compound; space group; case; method; Cd local moment for q = +3 (PAW sphere) [μB]
alpha-quartz GeO2; P3121; Cd on Ge's site; DFT (r2SCAN); 0.00